Relaxed structures from a DFT study of these cases:
- O on N's site with added H near the interface of Si3N4 on the polar faces of GaN
- O on N's site near the interface of Si3N4 on the polar faces of GaN

They can include metastable forms and reference structures, such as a clean host or a free molecule. Learned potentials proposed many of the starting structures, and made any amorphous part.

A periodic cell (Ga75H22N145OSi50, charge +1, net moment 1 μB), relaxed in HSE06:
293
Lattice="11.4786 0 0 -0.4415 11.4701 0 -0.2932 -0.2245 23.9293" pbc="T T T"
H 7.228 10.286 0.025
N 10.16 1.231 0.442
N 0.03 6.628 0.54
N 9.183 4.404 0.685
N 6.993 1.964 0.818
N 3.841 2.714 0.836
N 0.763 3.565 0.833
N 6.131 4.979 0.762
N 2.165 8.856 0.832
N 10.535 9.633 0.785
N 4.302 11.089 0.775
N 1.685 0.431 0.853
N 3.057 5.775 0.884
N 8.302 7.354 0.93
N 5.264 8.076 0.902
N 7.413 10.397 1.01
Ga 8.738 2.498 1.25
Ga 10.131 7.838 1.346
Ga 9.226 10.969 1.31
Ga 6.528 0.268 1.446
Ga 3.373 0.901 1.448
Ga 0.402 1.678 1.353
Ga 5.691 3.172 1.408
Ga 10.95 4.872 1.412
Ga 4.753 6.259 1.417
Ga 1.781 7.028 1.361
Ga 0.838 10.18 1.384
Ga 2.582 4.081 1.463
Ga 7.844 5.558 1.458
Ga 3.915 9.336 1.489
Ga 6.997 8.61 1.566
N 0.348 1.736 3.331
N 8.793 2.502 3.273
N 10.961 4.827 3.335
N 1.688 7.085 3.349
N 10.098 7.841 3.312
N 9.212 10.933 3.293
N 6.528 0.19 3.401
N 3.471 0.944 3.401
N 5.649 3.259 3.37
N 2.565 3.995 3.407
N 7.87 5.544 3.382
N 4.813 6.31 3.391
N 3.905 9.359 3.41
N 0.808 10.118 3.359
N 6.998 8.606 3.471
Ga 7.005 1.99 3.948
Ga 1.676 0.447 3.973
Ga 10.086 1.23 3.981
Ga 3.897 2.728 4.021
Ga 0.797 3.502 3.984
Ga 9.205 4.264 3.979
Ga 6.099 5.024 4.022
Ga 3.019 5.801 3.972
Ga -0.056 6.597 4.002
Ga 8.346 7.327 4.017
Ga 2.116 8.858 4.011
Ga 10.523 9.644 3.965
Ga 7.45 10.423 4.002
Ga 4.338 11.152 4.048
Ga 5.222 8.077 4.056
N 10.084 1.211 5.949
N 6.995 1.977 5.925
N 0.801 3.498 5.942
N 9.204 4.269 5.942
N 3.014 5.796 5.946
N -0.072 6.575 5.949
N 10.518 9.642 5.928
N 1.678 0.451 5.952
N 3.896 2.733 5.975
N 6.11 5.024 5.972
N 8.334 7.333 5.968
N 5.215 8.085 5.997
N 2.12 8.87 5.962
N 7.444 10.405 5.959
N 4.334 11.151 5.993
Ga 6.548 0.199 6.589
Ga 3.436 0.955 6.607
Ga 0.369 1.722 6.609
Ga 8.751 2.474 6.563
Ga 5.664 3.233 6.588
Ga 2.567 4.011 6.58
Ga 10.981 4.782 6.565
Ga 7.872 5.545 6.571
Ga 4.774 6.287 6.598
Ga 1.703 7.081 6.573
Ga 10.103 7.872 6.579
Ga 6.992 8.619 6.566
Ga 3.881 9.366 6.598
Ga 0.798 10.146 6.604
Ga 9.206 10.901 6.602
N 8.742 2.473 8.519
N 5.655 3.225 8.545
N 2.563 4.002 8.545
N 10.998 4.783 8.52
N 7.875 5.558 8.544
N 1.699 7.085 8.521
N 10.11 7.897 8.533
N 6.982 8.612 8.524
N 3.874 9.351 8.542
N 6.534 0.178 8.557
N 3.431 0.951 8.565
N 0.371 1.717 8.59
N 4.775 6.27 8.559
N 0.801 10.14 8.58
N 9.198 10.894 8.571
Ga 9.22 4.266 9.05
Ga -0.066 6.591 9.118
Ga 8.342 7.36 9.067
Ga 5.211 8.075 9.111
Ga 10.071 1.212 9.184
Ga 6.977 1.962 9.175
Ga 3.878 2.732 9.2
Ga 0.824 3.498 9.226
Ga 6.118 4.996 9.185
Ga 2.979 5.784 9.159
Ga 2.115 8.854 9.203
Ga 7.429 10.387 9.187
Ga 4.304 11.133 9.165
Ga 1.691 0.432 9.267
Ga 10.536 9.674 9.274
O 8.473 7.659 10.929
N 9.284 4.25 10.984
N -0.103 6.633 11.048
N 10.033 1.236 11.13
N 5.941 4.874 11.122
N 2.889 5.785 11.118
N 5.202 8.044 11.056
N 4.259 11.085 11.11
N 1.686 0.416 11.248
N 6.968 1.936 11.151
N 3.822 2.703 11.159
N 0.81 3.512 11.233
H 8.612 4.983 11.199
N 2.118 8.829 11.17
N 7.404 10.377 11.165
N 10.562 9.768 11.322
Ga 4.627 6.265 11.615
Ga 6.455 0.134 11.722
Ga 8.735 2.528 11.707
Ga 10.987 4.864 11.663
Ga 10.148 7.944 11.748
Ga 6.968 8.569 11.688
Ga 3.898 9.288 11.727
Ga 0.326 1.696 11.839
Ga 5.58 3.113 11.763
Ga 1.622 7.067 11.81
Ga 3.444 0.929 11.862
Ga 2.578 4.022 11.916
Ga 9.109 10.993 11.861
Ga 0.92 10.116 12.007
Ga 6.998 5.88 12.394
H 3.701 1.079 13.44
H 0.189 1.515 13.384
N 8.912 2.963 13.547
N 5.155 6.065 13.532
N 6.106 0.007 13.562
N 10.789 5.191 13.59
N 10.004 7.811 13.626
N 7.009 8.268 13.595
N 1.392 7.123 13.738
N 4.056 8.643 13.734
N 2.973 4.325 13.787
N 9.027 0.002 13.941
N 5.573 3.102 13.864
N 8.101 5.792 13.88
H -0.022 4.523 14.015
N 1.576 9.806 13.958
H 6.558 3.322 14.053
Si 9.18 4.552 14.129
H 4.258 9.58 14.119
Si 8.443 7.464 14.23
Si 5.501 7.628 14.205
Si -0.216 6.825 14.28
Si 4.577 4.618 14.35
H 0.491 2.642 14.47
Si 2.374 8.329 14.489
H 9.328 10.98 14.486
Si 5.61 1.323 14.606
Si 6.966 11.188 14.63
Si 8.847 1.722 14.722
N 0.584 3.405 15.143
N 7.268 1.378 15.291
Si 2.199 3.931 15.266
Si 0.915 10.591 15.258
N 1.534 0.8 15.5
N 10.693 10.628 15.683
N 3.384 2.749 15.825
N 9.248 4.275 15.783
N 4.661 0.469 15.911
N 10.136 1.826 15.887
N 5.71 7.652 15.903
N 8.502 7.938 15.894
N 6.584 10.181 15.929
N -0.39 6.785 16.02
N 4.713 4.842 16.07
Si 10.666 3.437 16.194
N 2.819 8.038 16.168
Si -0.083 0.785 16.279
Si 3.026 1.189 16.274
H 9.073 5.065 16.388
N 1.961 5.269 16.394
Si 7.044 8.612 16.464
Si 9.829 7.598 16.93
Si 4.388 7.931 16.905
N 1.31 10.028 16.895
Si 5.276 10.874 16.933
Si 4.545 3.346 16.975
H 6.433 2.062 17.074
Si 3.454 5.403 17.201
Si 0.506 5.749 17.165
Si -0.339 10.195 17.31
N 4.255 9.576 17.522
N -0.368 4.206 17.626
Si 2.524 9.163 17.61
N 5.695 2.362 17.714
H 6.831 6.054 17.843
N 2.588 1.375 17.912
N -0.129 0.313 18.002
N 10.335 8.916 17.962
N 9.416 6.431 18.097
N 4.081 6.7 18.099
N 6.845 0.127 18.179
N 3.509 4.009 18.188
N 7.083 8.778 18.166
H 2.05 0.631 18.33
N 0.616 6.749 18.589
H 8.73 2.155 18.734
Si 7.943 5.994 18.806
Si 2.691 2.736 18.936
Si 7.372 10.372 18.891
N 9.67 2.213 19.108
Si 10.08 3.893 19.057
Si 5.894 1.287 19.158
N 8.373 4.43 19.346
N 2.117 8.849 19.336
Si 10.378 0.688 19.42
Si 10.583 6.516 19.388
N 8.987 10.679 19.497
Si 6.511 8.129 19.731
Si 10.12 9.304 19.657
Si 4.29 6.278 19.828
Si 1.615 7.267 19.943
N 4.985 -0.075 19.951
N 1.331 3.036 19.975
N 3.858 2.281 20.087
N 10.949 4.98 20.081
N 5.438 4.904 20.174
N 2.579 5.864 20.268
N 7.507 6.862 20.252
N 9.903 7.777 20.325
N 4.903 7.927 20.272
N 6.649 9.757 20.325
N 6.417 2.482 20.364
Si 7.124 4.049 20.442
N 2.149 0.325 20.494
Si 1.145 4.661 20.619
N -0.015 9.894 20.605
Si 1.728 10.069 20.58
Si 3.783 0.729 20.796
Si 4.912 3.363 20.756
Si 4.79 9.742 20.806
N 11.001 0.94 21.135
Si 1.142 1.603 21.053
H -0.369 10.709 21.119
N 0.704 7.358 21.547
Si 8.699 7.373 21.477
H 0.164 8.222 21.503
N 3.146 9.89 21.669
Si 7.269 10.095 21.923
N 8.377 0.281 22.149
N 7.367 4.305 22.177
N 0.784 4.829 22.325
N 8.205 8.743 22.326
N 4.519 3.631 22.408
N 9.55 6.024 22.361
N 5.535 10.15 22.404
H 7.573 0.828 22.475
N 4.079 0.94 22.47
Si 9.813 1.258 22.505
N 1.682 2.301 22.538
N 10.126 3.033 22.523
H 5.488 6.116 22.564
Si -0.163 6.231 22.645
Si 8.973 4.395 22.84
Si 5.787 4.72 22.941
Si 3.431 2.404 23.046
Si 0.384 3.351 23.041
Si 4.056 10.831 22.956
H 1.929 8.632 23.742
H 10.169 9.39 23.696
H 5.013 7.901 23.813
H 7.954 7.286 23.851

A periodic cell (Ga75H22N145OSi50), relaxed in HSE06:
293
Lattice="11.4786 0 0 -0.4415 11.4701 0 -0.2932 -0.2245 23.9293" pbc="T T T"
H 7.25 10.278 0.017
N 10.154 1.221 0.439
N 0.02 6.619 0.533
N 9.174 4.394 0.678
N 6.988 1.953 0.809
N 3.832 2.703 0.832
N 0.755 3.557 0.828
N 6.124 4.969 0.758
N 2.164 8.845 0.825
N 10.533 9.623 0.781
N 4.297 11.077 0.769
N 1.683 0.42 0.851
N 3.053 5.764 0.876
N 8.299 7.345 0.925
N 5.261 8.066 0.893
N 7.413 10.389 1.004
Ga 8.733 2.488 1.245
Ga 0.399 1.67 1.347
Ga 10.128 7.828 1.344
Ga 9.227 10.96 1.31
Ga 6.524 0.257 1.438
Ga 3.373 0.89 1.445
Ga 5.685 3.16 1.402
Ga 10.943 4.863 1.405
Ga 4.749 6.25 1.412
Ga 1.776 7.017 1.351
Ga 0.838 10.169 1.381
Ga 2.577 4.071 1.458
Ga 7.838 5.549 1.452
Ga 3.915 9.326 1.485
Ga 6.994 8.602 1.557
N 0.354 1.729 3.324
N 8.795 2.491 3.263
N 10.964 4.816 3.327
N 1.692 7.075 3.338
N 10.102 7.829 3.307
N 9.219 10.923 3.29
N 6.533 0.18 3.393
N 3.48 0.933 3.395
N 5.654 3.246 3.365
N 2.57 3.986 3.401
N 7.872 5.534 3.374
N 4.817 6.304 3.384
N 3.913 9.35 3.405
N 0.815 10.107 3.353
N 7.001 8.598 3.46
Ga 1.685 0.439 3.967
Ga 10.092 1.224 3.978
Ga 7.012 1.979 3.95
Ga 3.901 2.718 4.02
Ga 0.802 3.494 3.984
Ga 9.209 4.252 3.971
Ga 6.1 5.013 4.016
Ga 3.024 5.792 3.969
Ga -0.049 6.583 3.998
Ga 8.346 7.318 4.008
Ga 2.126 8.845 4.006
Ga 10.53 9.632 3.962
Ga 7.455 10.413 3.999
Ga 5.23 8.07 4.057
Ga 4.347 11.143 4.052
N 1.697 0.444 5.937
N 10.098 1.209 5.938
N 7.011 1.966 5.926
N 0.814 3.494 5.939
N 9.215 4.256 5.925
N 3.028 5.791 5.937
N -0.056 6.558 5.943
N 10.532 9.624 5.922
N 3.908 2.724 5.97
N 6.117 5.013 5.962
N 8.335 7.322 5.954
N 5.235 8.082 5.996
N 2.142 8.854 5.951
N 7.457 10.395 5.951
N 4.353 11.142 5.997
Ga 6.569 0.188 6.605
Ga 3.453 0.946 6.614
Ga 0.387 1.712 6.604
Ga 8.768 2.47 6.577
Ga 5.677 3.22 6.587
Ga 2.584 4.008 6.584
Ga 10.983 4.766 6.573
Ga 7.885 5.526 6.554
Ga 4.786 6.285 6.593
Ga 1.719 7.07 6.581
Ga 10.108 7.845 6.559
Ga 7.008 8.617 6.578
Ga 3.897 9.357 6.612
Ga 0.824 10.136 6.584
Ga 9.22 10.898 6.589
N 8.767 2.473 8.529
N 5.677 3.213 8.541
N 2.592 4.007 8.539
N 10.993 4.762 8.522
N 7.882 5.539 8.511
N 4.796 6.278 8.543
N 1.722 7.075 8.525
N 10.102 7.839 8.507
N 7.015 8.618 8.547
N 0.84 10.13 8.536
N 9.233 10.893 8.536
N 6.574 0.167 8.572
N 3.462 0.944 8.57
N 0.405 1.71 8.57
N 3.9 9.342 8.553
Ga 8.337 7.326 9.036
Ga 9.217 4.264 9.124
Ga 6.12 4.993 9.147
Ga -0.043 6.563 9.113
Ga 5.236 8.072 9.14
Ga 10.108 1.205 9.187
Ga 7.006 1.957 9.194
Ga 3.901 2.73 9.207
Ga 0.847 3.496 9.213
Ga 3.017 5.787 9.19
Ga 2.132 8.852 9.226
Ga 10.566 9.626 9.18
Ga 7.493 10.398 9.229
Ga 4.34 11.125 9.185
Ga 1.713 0.416 9.261
N -0.058 6.582 11.035
O 8.328 7.335 11.015
N 10.101 1.246 11.113
N 9.2 4.323 11.053
N 6.137 4.974 11.099
N 3.012 5.801 11.136
N 5.266 8.042 11.078
N 10.581 9.594 11.093
N 4.323 11.078 11.121
N 1.726 0.413 11.233
N 7.007 1.949 11.162
N 3.898 2.744 11.161
N 0.85 3.536 11.187
N 2.132 8.84 11.184
N 7.544 10.391 11.212
Ga 10.975 4.828 11.649
Ga 8.796 2.515 11.72
Ga 7.85 5.526 11.737
Ga 4.796 6.245 11.706
Ga 10.176 7.873 11.706
Ga 6.967 8.652 11.733
Ga 3.913 9.278 11.749
Ga 6.534 0.14 11.755
Ga 3.497 0.937 11.845
Ga 0.385 1.72 11.829
Ga 5.662 3.189 11.776
Ga 1.679 7.053 11.805
Ga 2.604 4.044 11.91
Ga 9.394 10.97 11.948
Ga 0.834 10.127 12.03
H 10.691 11.011 13.032
H 3.735 1.119 13.439
H 0.324 1.733 13.37
N 6.07 0.026 13.574
N 8.908 2.943 13.571
N 10.792 5.179 13.58
N 8.091 5.769 13.608
N 5.004 6.076 13.598
N 9.98 7.794 13.583
N 6.97 8.232 13.571
N 1.384 7.121 13.728
N 4.047 8.66 13.739
N 2.916 4.272 13.795
N 5.533 3.133 13.85
H -0.026 4.521 14.021
N 1.554 9.797 13.974
N 8.919 0.065 14.077
H 6.5 3.366 14.097
Si 9.151 4.558 14.08
Si 8.393 7.41 14.14
H 4.255 9.592 14.126
Si 5.473 7.583 14.192
Si -0.229 6.819 14.253
Si 4.519 4.63 14.353
H 0.42 2.673 14.466
Si 2.363 8.332 14.483
H 9.242 11.015 14.539
Si 5.522 1.345 14.589
Si 6.892 11.236 14.692
Si 8.765 1.732 14.775
N 0.525 3.403 15.178
Si 0.845 10.59 15.242
N 7.153 1.435 15.339
Si 2.149 3.903 15.272
N 1.468 0.798 15.509
N 9.189 4.339 15.746
N 10.633 10.632 15.708
N 3.338 2.722 15.839
N 8.452 7.866 15.839
N 4.596 0.442 15.913
N 5.676 7.635 15.9
N 6.525 10.167 15.939
N 10.056 1.85 15.953
N -0.415 6.786 16.001
N 4.671 4.812 16.084
Si 10.59 3.462 16.188
N 2.787 8.028 16.169
Si -0.148 0.795 16.29
Si 2.969 1.163 16.282
H 9.028 5.126 16.358
N 1.926 5.252 16.401
Si 7.012 8.589 16.434
Si 9.785 7.588 16.894
Si 4.356 7.916 16.9
N 1.27 10.026 16.892
Si 5.219 10.855 16.93
H 6.362 2.027 17.05
Si 4.499 3.321 16.982
Si 3.421 5.382 17.202
Si 0.469 5.748 17.151
Si -0.375 10.195 17.314
N 4.217 9.556 17.537
N 11.043 4.221 17.623
Si 2.484 9.152 17.593
N 5.648 2.334 17.719
H 6.788 6.044 17.841
N 2.544 1.355 17.927
N 10.288 8.906 17.944
N -0.163 0.31 18.018
N 9.376 6.433 18.081
N 4.047 6.684 18.097
N 7.07 8.757 18.148
N 6.816 0.107 18.174
N 3.469 3.992 18.2
H 1.981 0.624 18.333
N 0.581 6.743 18.581
H 8.725 2.141 18.683
Si 7.909 5.987 18.793
Si 2.646 2.722 18.941
Si 7.345 10.353 18.873
Si 5.88 1.268 19.147
N 9.631 2.205 19.136
Si 10.044 3.886 19.059
N 8.337 4.423 19.336
N 2.085 8.837 19.331
Si 10.344 0.678 19.427
Si 10.546 6.511 19.368
N 8.953 10.666 19.501
Si 10.086 9.291 19.641
Si 6.482 8.115 19.712
Si 4.256 6.268 19.818
N 4.956 -0.076 19.95
Si 1.581 7.258 19.932
N 1.276 3.024 19.97
N 3.79 2.285 20.122
N 10.91 4.98 20.08
N 5.406 4.895 20.174
N 7.478 6.85 20.245
N 2.543 5.853 20.264
N 9.874 7.766 20.317
N 4.876 7.915 20.264
N 6.618 9.743 20.31
N 6.377 2.473 20.357
Si 7.091 4.038 20.431
N 2.119 0.309 20.504
Si 1.106 4.653 20.609
N -0.047 9.88 20.59
Si 1.699 10.053 20.572
Si 3.752 0.722 20.796
Si 4.876 3.354 20.751
Si 4.763 9.73 20.793
N 10.974 0.923 21.142
Si 1.114 1.592 21.052
H -0.402 10.693 21.106
N 0.676 7.353 21.545
Si 8.671 7.362 21.466
H 0.132 8.213 21.496
N 3.122 9.876 21.664
Si 7.243 10.082 21.907
N 8.354 0.268 22.152
N 7.349 4.29 22.169
N 0.757 4.821 22.318
N 8.178 8.731 22.319
N 4.504 3.62 22.411
N 9.526 6.017 22.361
N 5.514 10.136 22.393
H 7.553 0.81 22.491
N 4.058 0.925 22.471
Si 9.793 1.245 22.502
N 1.662 2.292 22.535
N 10.109 3.022 22.522
H 5.476 6.104 22.562
Si -0.186 6.224 22.636
Si 8.955 4.384 22.832
Si 5.774 4.706 22.935
Si 4.038 10.816 22.948
Si 3.415 2.393 23.039
Si 0.367 3.343 23.036
H 1.93 8.624 23.735
H 10.169 9.382 23.692
H 7.954 7.277 23.845
H 5.01 7.894 23.805

A periodic cell (Ga75H21N145OSi50, charge +1), relaxed in r2SCAN:
292
Lattice="11.4786 0 0 -0.4415 11.4701 0 -0.2932 -0.2245 23.9293" pbc="T T T"
H 7.247 10.298 0.027
N 10.16 1.233 0.446
N 0.033 6.631 0.547
N 9.184 4.406 0.689
N 1.686 0.434 0.845
N 6.994 1.968 0.804
N 3.84 2.715 0.841
N 0.763 3.568 0.839
N 6.132 4.983 0.767
N 2.168 8.858 0.833
N 10.539 9.636 0.787
N 4.304 11.092 0.783
N 3.058 5.778 0.872
N 8.305 7.357 0.932
N 5.267 8.08 0.898
N 7.418 10.404 1.016
Ga 8.74 2.501 1.248
Ga 10.135 7.84 1.348
Ga 9.233 10.974 1.316
Ga 6.529 0.274 1.446
Ga 0.403 1.681 1.357
Ga 5.692 3.174 1.407
Ga 10.951 4.877 1.419
Ga 4.754 6.264 1.413
Ga 1.784 7.031 1.364
Ga 0.842 10.184 1.384
Ga 3.374 0.903 1.453
Ga 2.583 4.086 1.463
Ga 7.846 5.561 1.461
Ga 3.918 9.34 1.492
Ga 7 8.616 1.562
N 0.356 1.743 3.338
N 8.797 2.507 3.273
N 10.967 4.835 3.343
N 10.105 7.848 3.316
N 9.22 10.939 3.301
N 6.534 0.198 3.404
N 3.474 0.949 3.406
N 5.654 3.263 3.372
N 2.57 4.003 3.409
N 7.875 5.552 3.386
N 4.816 6.319 3.389
N 1.692 7.092 3.355
N 3.91 9.365 3.414
N 0.814 10.125 3.363
N 7.003 8.614 3.471
Ga 1.682 0.453 3.981
Ga 10.092 1.239 3.987
Ga 7.013 1.998 3.953
Ga 3.901 2.736 4.023
Ga 0.803 3.511 3.993
Ga 9.211 4.269 3.979
Ga 6.102 5.031 4.018
Ga 3.024 5.808 3.976
Ga -0.052 6.604 4.014
Ga 8.352 7.336 4.017
Ga 2.122 8.864 4.017
Ga 10.531 9.649 3.972
Ga 7.456 10.43 4.004
Ga 5.229 8.085 4.056
Ga 4.344 11.16 4.052
N 7.008 1.989 5.932
N 9.214 4.277 5.94
N 3.021 5.807 5.947
N 10.528 9.648 5.942
N 1.687 0.459 5.96
N 10.093 1.226 5.957
N 3.901 2.745 5.978
N 0.808 3.512 5.954
N 6.115 5.034 5.968
N -0.068 6.586 5.97
N 8.343 7.346 5.972
N 5.227 8.098 5.998
N 2.13 8.878 5.971
N 7.454 10.415 5.965
N 4.343 11.162 6
Ga 6.558 0.212 6.592
Ga 3.445 0.968 6.615
Ga 0.381 1.733 6.617
Ga 8.763 2.492 6.58
Ga 5.672 3.242 6.585
Ga 2.576 4.024 6.593
Ga 10.982 4.788 6.585
Ga 7.883 5.55 6.556
Ga 4.781 6.3 6.592
Ga 1.715 7.088 6.587
Ga 10.107 7.882 6.595
Ga 7.001 8.63 6.569
Ga 3.892 9.375 6.606
Ga 0.811 10.155 6.613
Ga 9.217 10.916 6.602
N 8.759 2.5 8.539
N 5.667 3.238 8.543
N 10.993 4.792 8.545
N 7.879 5.57 8.519
N 4.785 6.29 8.546
N 1.716 7.092 8.535
N 6.998 8.627 8.541
N 6.548 0.196 8.562
N 3.446 0.968 8.576
N 0.39 1.729 8.596
N 2.577 4.02 8.556
N 10.103 7.907 8.575
N 3.892 9.359 8.551
N 0.816 10.15 8.592
N 9.215 10.914 8.569
Ga 8.332 7.355 9.046
Ga 9.211 4.296 9.12
Ga 6.117 5.015 9.146
Ga -0.048 6.596 9.129
Ga 5.222 8.082 9.13
Ga 10.089 1.232 9.19
Ga 6.993 1.981 9.182
Ga 3.895 2.751 9.211
Ga 0.836 3.512 9.236
Ga 3.009 5.799 9.191
Ga 2.133 8.862 9.217
Ga 7.448 10.41 9.179
Ga 4.318 11.144 9.171
Ga 1.709 0.446 9.278
Ga 10.548 9.696 9.277
N 9.197 4.358 11.049
O 8.34 7.377 11.033
N 10.065 1.246 11.133
N 6.137 4.993 11.101
N 3.001 5.801 11.14
N -0.069 6.636 11.053
N 5.252 8.04 11.07
N 4.282 11.092 11.11
N 6.997 1.963 11.154
N 3.896 2.76 11.169
N 0.827 3.529 11.237
N 2.146 8.832 11.177
N 7.444 10.386 11.154
N 1.72 0.43 11.265
N 10.548 9.751 11.315
Ga 6.476 0.162 11.715
Ga 8.777 2.562 11.695
Ga 10.968 4.863 11.658
Ga 7.846 5.552 11.743
Ga 4.784 6.249 11.709
Ga 6.944 8.638 11.725
Ga 5.663 3.209 11.78
Ga 1.684 7.051 11.817
Ga 10.179 7.927 11.758
Ga 3.928 9.287 11.751
Ga 3.493 0.966 11.863
Ga 0.354 1.713 11.855
Ga 2.602 4.05 11.928
Ga 9.13 11.016 11.89
Ga 0.949 10.116 12.02
H 3.773 1.116 13.442
H 0.205 1.514 13.39
N 6.112 -0.015 13.544
N 8.953 2.952 13.543
N 10.804 5.198 13.585
N 8.101 5.777 13.613
N 5.019 6.09 13.597
N 9.997 7.812 13.62
N 6.99 8.255 13.568
N 1.403 7.128 13.734
N 4.064 8.675 13.735
N 2.95 4.273 13.797
N 9.035 -0.011 13.929
N 5.58 3.128 13.858
H -0.005 4.53 14.01
N 1.571 9.813 13.955
H 6.551 3.375 14.088
Si 9.167 4.568 14.083
H 4.272 9.61 14.124
Si 8.406 7.417 14.152
Si 5.492 7.596 14.196
Si -0.208 6.827 14.274
Si 4.555 4.638 14.358
H 0.449 2.651 14.456
Si 2.387 8.334 14.484
H 9.334 10.968 14.488
Si 5.594 1.318 14.574
Si 6.967 11.175 14.622
Si 8.84 1.716 14.71
N 0.55 3.398 15.148
N 7.26 1.372 15.269
Si 2.176 3.899 15.269
Si 0.897 10.595 15.252
N 1.522 0.802 15.5
N 9.205 4.327 15.746
N 10.671 10.638 15.673
N 3.372 2.731 15.842
N 8.471 7.853 15.849
N 4.658 0.448 15.897
N 10.099 1.833 15.905
N 5.7 7.644 15.899
N 6.595 10.165 15.92
N -0.387 6.785 16.012
N 4.712 4.825 16.084
Si 10.616 3.455 16.178
N 2.809 8.035 16.163
Si -0.101 0.799 16.283
Si 3.021 1.17 16.278
H 9.041 5.11 16.366
N 1.954 5.251 16.393
Si 7.042 8.583 16.447
Si 9.807 7.58 16.902
Si 4.379 7.919 16.9
N 1.291 10.018 16.889
Si 5.275 10.857 16.92
Si 4.54 3.333 16.982
H 6.429 2.056 17.068
Si 3.449 5.386 17.203
Si 0.504 5.745 17.157
Si -0.362 10.191 17.298
N 4.252 9.569 17.524
N 11.076 4.205 17.614
Si 2.513 9.161 17.605
N 5.696 2.351 17.718
H 6.814 6.036 17.838
N 2.594 1.345 17.924
N 10.301 8.91 17.938
N -0.142 0.309 18.001
N 9.398 6.426 18.086
N 4.069 6.691 18.098
N 6.855 0.112 18.17
N 3.496 3.993 18.194
N 7.09 8.759 18.154
H 2.055 0.602 18.342
N 0.606 6.744 18.586
H 8.734 2.134 18.678
Si 7.928 5.982 18.798
Si 2.674 2.722 18.937
Si 7.374 10.355 18.884
N 9.649 2.198 19.117
Si 10.064 3.878 19.057
Si 5.912 1.267 19.154
N 8.359 4.418 19.338
N 2.11 8.844 19.335
Si 10.366 0.678 19.421
Si 10.569 6.505 19.374
N 8.982 10.666 19.502
Si 10.111 9.29 19.646
Si 6.505 8.117 19.724
Si 4.281 6.269 19.827
Si 1.608 7.263 19.944
N 4.979 -0.076 19.952
N 1.302 3.021 19.966
N 3.821 2.29 20.116
N 10.933 4.971 20.076
N 5.431 4.894 20.166
N 7.501 6.853 20.25
N 2.568 5.854 20.269
N 9.9 7.764 20.317
N 4.896 7.916 20.272
N 6.644 9.747 20.319
N 6.405 2.465 20.37
Si 7.119 4.03 20.441
N 2.145 0.314 20.508
Si 1.129 4.647 20.616
N -0.026 9.883 20.595
Si 1.72 10.059 20.585
Si 3.779 0.732 20.798
Si 4.899 3.36 20.757
Si 4.782 9.729 20.807
N 10.991 0.93 21.137
Si 1.132 1.592 21.057
H -0.386 10.695 21.114
Si 8.697 7.366 21.475
H 0.166 8.228 21.521
N 0.707 7.364 21.562
N 3.139 9.871 21.678
Si 7.263 10.089 21.921
N 8.365 0.28 22.147
N 7.365 4.298 22.178
N 0.778 4.826 22.325
N 8.208 8.741 22.325
N 4.519 3.632 22.415
N 9.55 6.022 22.366
N 5.532 10.14 22.408
H 7.562 0.823 22.488
N 4.08 0.935 22.474
Si 9.804 1.255 22.5
N 1.677 2.296 22.54
N 10.122 3.03 22.522
H 5.495 6.118 22.566
Si -0.16 6.234 22.651
Si 8.971 4.393 22.84
Si 5.788 4.721 22.945
Si 3.43 2.402 23.048
Si 0.382 3.349 23.045
Si 4.053 10.823 22.961
H 1.933 8.633 23.74
H 10.173 9.395 23.694
H 5.014 7.912 23.808
H 7.957 7.287 23.85
